Computed values

| Formula | Symmetry | Case | Functional | Remark | Result |
|---|---|---|---|---|---|
| SrAu5 | P6/mmm, No. 191 | (0001) top surface, current along [11-20], single crystal with fully diffuse surfaces | r²SCAN + a Boltzmann size-effect model | not checked against measurements; its bulk resistivity comes from a calculation that missed its lab check | resistivity at 295 K for a film thickness of 5 nm 39.3 micro-ohm cm; resistivity at 295 K for a film thickness of 10 nm 31.9 micro-ohm cm; resistivity at 295 K for a film thickness of 20 nm 27.5 micro-ohm cm |
| bare TiSi2(001) in the C54 phase | - | MoO2Cl2 adsorbed on a full inhibitor layer of butanethiol (bound by BuSH → C4H9S* + H*; 5.1 per nm²), 1.57 nm² cell, gas at 10 Pa | transition-state theory on rev-vdW-DF2//r²SCAN+rVV10 | not checked against measurements; the slab has a lower form; with estimated vibrations | log10(θ) at adsorption-desorption equilibrium for the intact molecule, 400 °C, reactions ignored -9.1 |
| CaCuBi | P63/mmc, No. 194 | r2SCAN structure | LAK | without dispersion, so weakly bound layers or chains may lie too far apart; its Fermi surface is small, so slight doping could change this greatly; it has a gap, or nearly one, in some functional, so may be no metal | ballistic-limit conductance per cross-sectional area, current crossing the (0001) plane 0.00607 ×10¹⁵ S/m²; ballistic-limit conductance per cross-sectional area, current crossing the (10-10) plane 0.0137 ×10¹⁵ S/m²; ballistic-limit conductance per cross-sectional area, current crossing the (11-20) plane 0.0139 ×10¹⁵ S/m²; ballistic-limit conductance per cross-sectional area, current crossing the (10-11) plane 0.0127 ×10¹⁵ S/m² |
| amorphous MoO3 with 4.1 OH/nm² (model of the native oxide on Mo) | - | reaction O-H* + HfCp2Me2 → O-Hf(C5H5)2Me* + CH4 (HfCp2Me2 = bis(cyclopentadienyl)dimethylhafnium), 1.46 nm² cell | optB88-vdW//r²SCAN+rVV10 | not checked against measurements; one patch of a glass that a learned potential made | overall reaction energy, separated reactants to separated products -2.89 eV |
| hydrogen interstitial embedded in the layer of an unsupported 1T-ZrS2 monolayer | - | - | HSE06 | the same atoms are lower as another defect; such sites, shapes and spins missed their lab check | spin magnetic moment per supercell, charge state +1 0.0 Bohr magnetons; nearest-neighbour H–S distance in charge state +1 1.37 Å; atomic charge of H by Bader partitioning, total charge +1 -0.13 e; spin magnetic moment per supercell, charge state -1 0.0 Bohr magnetons; nearest-neighbour H–Zr distance in charge state -1 2.06 Å; atomic charge of H by Bader partitioning, total charge -1 -0.46 e |
| zinc(II) oxide (ZnO) | - | Co at an interstitial site (Co_i) | r²SCAN | a lower state may be missing | unpaired electron count at charge +3 4; unpaired electron count at charge +2 3; unpaired electron count at charge +1 2; on-site magnetic moment of Co in the +3 charge state, integrated over the PAW sphere 2.85 Bohr magnetons; on-site magnetic moment of Co in the +2 charge state, integrated over the PAW sphere 2.58 Bohr magnetons; on-site magnetic moment of Co in the +1 charge state, integrated over the PAW sphere 1.92 Bohr magnetons |
| SiI2(CH3)2 adsorbate on Mo(110) | - | - | rev-vdW-DF2 | this method missed its lab check; some starts fell apart, so it may be short-lived | adsorption energy ΔE_ads (exothermic negative) -1.50 eV; energy of formation from CH4(g), SiH4(g), HI(g) and H2(g) -2.64 eV |
| single H trapped at an O vacancy in amorphous In–Ga–O with an In:Ga cation ratio of 1:5 | - | charge +1, with H bonded to Ga at 1.55 Å, and 2.79 Å from the nearest O | r²SCAN | a learned potential made the glass; this method's wavenumbers just missed their lab check | wavenumber of the stiffest harmonic H mode 1968 cm^-1; QTAIM charge of H -0.38 e |
| clean (110) surface of tungsten | - | reaction Mo(NMe2)4 → C8H23MoN4* + H* (by C-H scission; Mo(NMe2)4 = tetrakis(dimethylamido)molybdenum) at a full inhibitor layer of butanethiol (bound by BuSH → C4H9* + S* + ½ H2; 2.7 per nm²), less one molecule per cell,, 1.48 nm² cell, gas at 10 Pa | transition-state theory on optB88-vdW//r²SCAN+rVV10 | not checked against measurements; an unconfirmed saddle; with estimated vibrations | log10 of the reverse rate constant in s⁻¹ at 250 °C 4.9; log10 of the reaction probability at 250 °C -3.7 |
| an O vacancy with added N near the interface of orthorhombic Hf0.5Zr0.5O2(100) on amorphous SiO2 | - | 0.3 Å into the orthorhombic Hf0.5Zr0.5O2 from interface 1 | HSE06 | one site in one model | net magnetic moment (spin only) in charge state +1 0.00 Bohr magnetons; shortest bond distance from the N atom, to a neighbouring O, charge state +1 1.412 Å; IAO atomic charge of N for the defect in charge state +1 -0.61 e |
| β-Si3N4(0001) with 6.0 NH2 and 6.0 NH per nm² | - | F atom (in F5W; bonded to W; F-W 1.90 Å; one of 4 alike) of the adsorbed product of the step N-H* + WF6 → N-WF5* + HF, coverage 0.67 per nm² | HSE06 ΔSCF on r²SCAN+rVV10 geometries | not checked against measurements; the product may have lower forms | E_B(F 1s) − E_B(F 1s, F bonded to W in WF6 gas) -5.10 eV |
| an O vacancy in amorphous In-Ga-Zn oxide (In:Ga:Zn = 3:1:2) | - | 168-atom sample no. 2 | HSE06 (relaxed in HSE06) | a learned potential made the glass; not checked against measurements; the RPA puts such levels lower in energy | energy separation E_C − E_T for the +2/0 transition between the lowest-energy sites of the two charge states -0.33 eV |
| a-InGaZnO (In:Ga:Zn = 1:1:4) | - | O atom (bonded to 1 In, 1 Ga and 2 Zn; 2.87 Å from the defect) at interstitial H (charge +1; as a hydroxyl; nearest metals Ga at 2.5 Å, Zn at 2.5 Å, Zn at 2.6 Å, Zn at 2.7 Å and In at 2.8 Å) | LAK on r²SCAN geometries | such values missed their lab check; a learned potential made the glass | oxygen-17 quadrupolar coupling C_Q 2.02 MHz |
| SrCd2Ga2 | I4/mmm | r2SCAN structure | r²SCAN | - | mean Fermi velocity v_F 9.70 ×10⁵ m/s |
| cyclo[C(CH2CH3)(Si)CHCHCHCH] on Si-terminated IrSi(011) (axes b < a < c) | - | - | rev-vdW-DF2 | this method missed its lab check | formation energy relative to CH4(g), SiH4(g) and H2(g) 5.17 eV |
| TiAl3 | I4/mmm | dissolved Li, rich limits set by the pure elements or spontaneous vacancies, ignoring other compounds | r²SCAN | this method missed its lab check; this route is in doubt | Q (V_Al mechanism, equilibrium, Ti-rich, from the most stable site) 2.98 eV; activation energy for Al-vacancy-mediated diffusion at equilibrium under Al-rich conditions, referenced to the most stable site 4.84 eV |